Task: estimate the harmonic transition-state theory on r²SCAN+rVV10//rev-vdW-DF2 result for the CHCCHCHCHO + O → CHCCHCHCO + OH reaction with all species adsorbed on Pt(111) (remark: the same calculation in rev-vdW-DF2 missed its lab check on barriers).
Answer: log10 k_fwd (s⁻¹ per site, unit coverages) at 200 °C -2.5, log10 k_fwd (s⁻¹ per site, unit coverages) at 300 °C 0.3, log10 k_fwd (s⁻¹ per site, unit coverages) at 400 °C 2.3 and 300 °C reverse rate constant per site at unit coverages, log10(k/s⁻¹) -5.6

Q: What does harmonic transition-state theory on rev-vdW-DF2 give for the reaction NiCl* + H* → Ni* + HCl* on Al-terminated NiAl(100) (remark: this method missed its lab check on barriers; freeing the products takes more than this barrier; the path's real top is probably higher; only an estimate, as no saddle converged; a reactant or product has no intact minimum)?
A: The log10 k_fwd (s⁻¹ per site, unit coverages) at 200 °C is -10.5, the log10 k_fwd (s⁻¹ per site, unit coverages) at 300 °C is -6.2 and the log10 k_fwd (s⁻¹ per site, unit coverages) at 400 °C is -3.2.

Q: What does harmonic transition-state theory on optB88-vdW//rev-vdW-DF2 give for the reaction Zr(N(CH3)2)2(Cp)* → Zr(N(CH3)2)(Cp)* + N(CH3)2* on Al-terminated D023-ZrAl3(110) (remark: the same calculation in rev-vdW-DF2 missed its lab check on barriers)?
A: The log10(kf/s⁻¹) at 200 °C is 5.7, the log10(kf/s⁻¹) at 300 °C is 7.2, the log10(kf/s⁻¹) at 400 °C is 8.2 and the 300 °C reverse rate constant per site at unit coverages, log10(k/s⁻¹) is -0.4.

Q: What does harmonic transition-state theory on optB88-vdW//rev-vdW-DF2 give for the elementary step NH₃* ⟶ NH₂* + H* on an Ir(211) surface precovered with hexafluoroacetylacetonate at 1.6 nm⁻² (1.82 nm² cell, hfac: hexafluoroacetylacetonate) (remark: the same calculation in rev-vdW-DF2 missed its lab check on clean surfaces' barriers)?
A: The log10(kf/s⁻¹) at 200 °C is 1.7, the log10(kf/s⁻¹) at 300 °C is 3.7, the log10(kf/s⁻¹) at 400 °C is 5.1 and the 300 °C reverse rate constant per site at unit coverages, log10(k/s⁻¹) is 0.7.

Q: What does harmonic transition-state theory on optB88-vdW//rev-vdW-DF2 give for the reaction Ru(EtCp)2* → Ru(EtCp)* + (EtCp)* on Ru(10-15) precovered with 11.8 H per nm² (A = 1.69 nm²) (remark: the same calculation in rev-vdW-DF2 missed its lab check on clean surfaces' barriers; an adsorbate's ring lies on the surface, and has nearly left its metal; an adsorbed state may be short-lived; may be too fast, as any rise to the separated fragments isn't counted)?
A: The log10(kf/s⁻¹) at 200 °C is 7.2, the log10(kf/s⁻¹) at 300 °C is 8.2 and the log10(kf/s⁻¹) at 400 °C is 9.0.

Task: estimate the harmonic transition-state theory on rev-vdW-DF2 result for MoOCl₃* → MoCl₃* + O* on Mo(110) already carrying 10.7 × 10¹⁴ CO/cm² (A = 1.12 nm²) (remark: this method missed its lab check on clean surfaces' barriers; an adsorbed state may be short-lived; it may split as it lands; the saddle has no imaginary mode on a rigid slab; an earlier saddle may be higher; may be too fast, as any rise to the separated fragments isn't counted).
Answer: log10(kf/s⁻¹) at 200 °C 12.2, log10(kf/s⁻¹) at 300 °C 12.2 and log10(kf/s⁻¹) at 400 °C 12.2

Q: What does harmonic transition-state theory on optB88-vdW//rev-vdW-DF2 give for the reaction Rh(cod)* + O* → Rh(cyclo[CH2CH2CHCHCH2CHCHCH])* + OH* on Rh(100) (cod: 1,5-cyclooctadiene) (remark: the same calculation in rev-vdW-DF2 missed its lab check on barriers)?
A: The log10 k_fwd (s⁻¹ per site, unit coverages) at 200 °C is 2.3, the log10 k_fwd (s⁻¹ per site, unit coverages) at 300 °C is 4.1, the log10 k_fwd (s⁻¹ per site, unit coverages) at 400 °C is 5.4 and the 300 °C reverse rate constant per site at unit coverages, log10(k/s⁻¹) is 5.5.

Task: estimate the harmonic transition-state theory on optB88-vdW//rev-vdW-DF2 result for the reaction Ti(CH₃)Cl₃* + Al* → Ti(CH₃)Cl₂* + AlCl* on Al-terminated Al₃Ti(110) precovered with 17.1 Al per nm² (A = 1.4 nm²) (remark: the same calculation in rev-vdW-DF2 missed its lab check on clean surfaces' barriers; the surface itself rearranges; the layer rearranges into a higher form than its reference, and a lower one may exist; the program warned about an electronic state; the barrier may be too low, as DFT didn't follow the whole path; DFT didn't follow the whole path; may be too fast, as any rise to the separated fragments isn't counted).
Answer: log10 k_fwd (s⁻¹ per site, unit coverages) at 200 °C 10.2, log10 k_fwd (s⁻¹ per site, unit coverages) at 300 °C 10.6 and log10 k_fwd (s⁻¹ per site, unit coverages) at 400 °C 10.8

Task: estimate the harmonic transition-state theory on rev-vdW-DF2 result for the reaction Al(CH3)F2* → Al(CH3)F* + F* on Al-terminated Ni2Al3(10-11) (remark: this method missed its lab check on barriers).
Answer: log10(kf/s⁻¹) at 200 °C 7.7, log10(kf/s⁻¹) at 300 °C 8.7, log10(kf/s⁻¹) at 400 °C 9.4, 300 °C reverse rate constant per site at unit coverages, log10(k/s⁻¹) 11.8 and log10 of the probability of reaction per surface impingement from the gas at 300 °C 0.0

Q: What does harmonic transition-state theory on rev-vdW-DF2 give for CHCHCC(ads) → C₂H₂(ads) + C2(ads) on η2-phase CuAl(001), Al/Cu-terminated, Miller indices referred to axes b < c < a (remark: this method missed its lab check on barriers)?
A: The log10(kf/s⁻¹) at 200 °C is 1.7, the log10(kf/s⁻¹) at 300 °C is 3.5, the log10(kf/s⁻¹) at 400 °C is 4.9 and the 300 °C reverse rate constant per site at unit coverages, log10(k/s⁻¹) is 6.8.

Q: What does harmonic transition-state theory on rev-vdW-DF2 give for the reaction cyclo[CH(SiH3)CHCHCHCH]* → cyclo[CH(SiH2)CHCHCHCH]* + H* on Ni/Si-terminated NiSi(010) (axes b < a < c) (remark: this method missed its lab check on barriers)?
A: The log10(kf/s⁻¹) at 200 °C is 12.5, the log10(kf/s⁻¹) at 300 °C is 12.6, the log10(kf/s⁻¹) at 400 °C is 12.7, the 300 °C reverse rate constant per site at unit coverages, log10(k/s⁻¹) is 8.8 and the log10 of the probability of reaction per surface impingement from the gas at 300 °C is 0.0.

Q: What does harmonic transition-state theory on optB88-vdW//rev-vdW-DF2 give for SiHCl₃(a) → SiHCl₂(a) + Cl(a) on Si-terminated t-MoSi₂(112) predosed to a coverage of 14.5 F atoms/nm² (A = 1.24 nm²) (remark: the same calculation in rev-vdW-DF2 missed its lab check on clean surfaces' barriers; the surface itself rearranges; the layer has a lower arrangement that the search missed; the layer rearranges into a higher form than its reference, and a lower one may exist; may include a further rebuilding of the surface)?
A: The log10(kf/s⁻¹) at 200 °C is -21.3, the log10(kf/s⁻¹) at 300 °C is -15.5 and the log10(kf/s⁻¹) at 400 °C is -11.5.

Q: What does harmonic transition-state theory on r²SCAN+rVV10//rev-vdW-DF2 give for the reaction SiH3N(CH3)2* → SiH2N(CH3)2* + H* on Si-terminated C54-TiSi2(111) precovered with 3.9 (Cp) per nm² (A = 1.82 nm²) (remark: the same calculation in rev-vdW-DF2 missed its lab check on clean surfaces' barriers; it may split as it lands; the layer has a lower arrangement that the search missed; getting through the layer probably has a higher barrier; may be too fast, as any rise to the separated fragments isn't counted)?
A: The log10(kf/s⁻¹) at 200 °C is 5.0, the log10(kf/s⁻¹) at 300 °C is 5.9 and the log10(kf/s⁻¹) at 400 °C is 6.5.

Q: What does harmonic transition-state theory on rev-vdW-DF2 give for the reaction HfCp2N* + H* → HfCpN* + CpH* on Hf/N-terminated HfN(100) (remark: this method missed its lab check on barriers; an adsorbate's ring lies on the surface, and has nearly left its metal; the saddle is only one stage's, and another may be higher; the barrier may be far too high, as the path may not begin at the reactant's lowest pose; DFT didn't follow the whole path)?
A: The log10 k_fwd (s⁻¹ per site, unit coverages) at 200 °C is -10.8, the log10 k_fwd (s⁻¹ per site, unit coverages) at 300 °C is -6.6 and the log10 k_fwd (s⁻¹ per site, unit coverages) at 400 °C is -3.6.

Task: estimate the harmonic transition-state theory on rev-vdW-DF2 result for the ring cyclo[C(CH₃)(SiCl₃)CHCHCHCH] going to MeCp plus SiCl₃, all adsorbed, on the Sc/Si-terminated ScSi(010) facet (axes c < a < b) (remark: this method missed its lab check on barriers; the path may rise further; the barrier may be far too high, as the path may not begin at the reactant's lowest pose; only an estimate, as no saddle converged).
Answer: log10(kf/s⁻¹) at 200 °C 10.3, log10(kf/s⁻¹) at 300 °C 10.7, log10(kf/s⁻¹) at 400 °C 11.1, 300 °C reverse rate constant per site at unit coverages, log10(k/s⁻¹) -16.6 and log10 of the probability of reaction per surface impingement from the gas at 300 °C 0.0

Q: What does harmonic transition-state theory on r²SCAN+rVV10//rev-vdW-DF2 give for the reaction AlH(CH₃)₂* → AlH(CH₃)* + CH₃* on Al-terminated RuAl(100) precovered with 6.5 CH₃ per nm² (A = 1.07 nm²) (remark: the same calculation in rev-vdW-DF2 missed its lab check on clean surfaces' barriers; the layer rearranges into a higher form than its reference, and a lower one may exist)?
A: The log10(kf/s⁻¹) at 200 °C is 1.1, the log10(kf/s⁻¹) at 300 °C is 3.3, the log10(kf/s⁻¹) at 400 °C is 4.8, the 300 °C reverse rate constant per site at unit coverages, log10(k/s⁻¹) is 9.2 and the log10 of the reactive sticking coefficient at 300 °C, neglecting site blocking by the layer is -3.3.

Q: What does harmonic transition-state theory on optB88-vdW//rev-vdW-DF2 give for the splitting of surface-bound SiH₃CH₃ into surface-bound SiH₂CH₃ and H on the Co/Si-terminated (100) face of CoSi already carrying 6.8 CH₃ adsorbates per square nanometer (A = 1.17 nm²) (remark: the same calculation in rev-vdW-DF2 missed its lab check on clean surfaces' barriers; the layer rearranges into a higher form than its reference, and a lower one may exist)?
A: The log10(kf/s⁻¹) at 200 °C is 12.0, the log10(kf/s⁻¹) at 300 °C is 12.4, the log10(kf/s⁻¹) at 400 °C is 12.6 and the 300 °C reverse rate constant per site at unit coverages, log10(k/s⁻¹) is 11.1.

Task: estimate the harmonic transition-state theory on optB88-vdW//rev-vdW-DF2 result for the reaction Si3H8* → SiH3SiH2SiH2* + H* on Si-terminated PtSi(011) (axes b < a < c) precovered with 3.8 CH2CHCH2 per nm² (A = 1.58 nm²) (remark: the same calculation in rev-vdW-DF2 missed its lab check on clean surfaces' barriers; the saddle has no imaginary mode on a rigid slab).
Answer: log10(kf/s⁻¹) at 200 °C 2.2, log10(kf/s⁻¹) at 300 °C 3.7, log10(kf/s⁻¹) at 400 °C 4.7, 300 °C reverse rate constant per site at unit coverages, log10(k/s⁻¹) -1.5 and log10 of the reactive sticking coefficient at 300 °C, neglecting site blocking by the layer -7.6

Task: estimate the harmonic transition-state theory on r²SCAN+rVV10//rev-vdW-DF2 result for the C₂H₅* → C₂H₄* + H* step on a θ-CuAl₂(101) slab with mixed Al/Cu termination (remark: the same calculation in rev-vdW-DF2 missed its lab check on barriers).
Answer: log10(kf/s⁻¹) at 200 °C -1.9, log10(kf/s⁻¹) at 300 °C 0.6, log10(kf/s⁻¹) at 400 °C 2.4 and 300 °C reverse rate constant per site at unit coverages, log10(k/s⁻¹) 6.0

Task: estimate the harmonic transition-state theory on optB88-vdW//rev-vdW-DF2 result for chlorine transfer from adsorbed SiCl₂ to the Si-terminated HfSi(210) surface (b < c < a setting) to form adsorbed SiCl (remark: the same calculation in rev-vdW-DF2 missed its lab check on barriers).
Answer: log10(kf/s⁻¹) at 200 °C 12.2, log10(kf/s⁻¹) at 300 °C 12.3, log10(kf/s⁻¹) at 400 °C 12.4, 300 °C reverse rate constant per site at unit coverages, log10(k/s⁻¹) 9.0 and log10 of the probability of reaction per surface impingement from the gas at 300 °C 0.0

Q: What does harmonic transition-state theory on r²SCAN+rVV10//rev-vdW-DF2 give for SiClF₃(ads) → SiClF₂(ads) + F(ads) on clean Si-terminated ZrSi₂(021), axes c < a < b (remark: the same calculation in rev-vdW-DF2 missed its lab check on barriers; the saddle is mainly another motion than the bond's breaking)?
A: The log10(kf/s⁻¹) at 200 °C is 8.0, the log10(kf/s⁻¹) at 300 °C is 8.7, the log10(kf/s⁻¹) at 400 °C is 9.2, the 300 °C reverse rate constant per site at unit coverages, log10(k/s⁻¹) is 0.9 and the log10 of the probability of reaction per surface impingement from the gas at 300 °C is -4.8.

Task: estimate the harmonic transition-state theory on RPBE//rev-vdW-DF2 result for the reaction SiN(CH3)2* → N(CH3)2* + Si* on Ru/Si-terminated CsCl-type RuSi(110) precovered with 6.2 C per nm² (A = 0.97 nm²) (remark: the surface itself rearranges; the layer rearranges into a higher form than its reference, and a lower one may exist; an adsorbed state may be short-lived; the saddle has no imaginary mode on a rigid slab; may include a further rebuilding of the surface; the barrier may be too low, as DFT didn't follow the whole path; the saddle is mainly another motion than the bond's breaking).
Answer: log10(kf/s⁻¹) at 200 °C 5.0, log10(kf/s⁻¹) at 300 °C 6.3 and log10(kf/s⁻¹) at 400 °C 7.2

Q: What does harmonic transition-state theory on optB88-vdW//rev-vdW-DF2 give for the reaction NH3* + O* → NH2* + OH* on Si/Ti-terminated Ti5Si3(0001) (remark: the same calculation in rev-vdW-DF2 missed its lab check on barriers; the program warned about an electronic state; an adsorbed atom has sunk below the surface)?
A: The log10 k_fwd (s⁻¹ per site, unit coverages) at 200 °C is -7.5, the log10 k_fwd (s⁻¹ per site, unit coverages) at 300 °C is -4.0 and the log10 k_fwd (s⁻¹ per site, unit coverages) at 400 °C is -1.5.

Q: What does harmonic transition-state theory on optB88-vdW//rev-vdW-DF2 give for TaI₅* → TaI₄* + I* on H-precovered, Si-terminated TaSi₂(101̄2) (13.8 H/nm²) (A = 1.53 nm²) (remark: the same calculation in rev-vdW-DF2 missed its lab check on clean surfaces' barriers; the surface itself rearranges; the layer rearranges into a higher form than its reference, and a lower one may exist; may be too fast, as any rise to the separated fragments isn't counted)?
A: The log10(kf/s⁻¹) at 200 °C is -1.0, the log10(kf/s⁻¹) at 300 °C is 1.2, the log10(kf/s⁻¹) at 400 °C is 2.8 and the log10 of the reactive sticking coefficient at 300 °C, neglecting site blocking by the layer is -4.3.